Calculated properties

TaSnSe₄ (space group P2/m, #10), neutral Sn vacancy, 24-atom cell, from the pure elements; PBE+D3(BJ); E_form: 2.04 eV